First-principles data

compound, space group, theory, "electrons per atom (filled shells, Pt 5d)", "band centre from the Fermi level (filled shells, Pt 5d) [eV]", "electrons per atom (filled shells, Ag 4d)", "band centre from the Fermi level (filled shells, Ag 4d) [eV]", "electrons per atom (filled shells, Au 5d)", "band centre from the Fermi level (filled shells, Au 5d) [eV]"
Pt₆AgAuB₂, #191, r2SCAN meta-GGA, 8.9, -3.50, 9.9, -3.98, 9.8, -3.57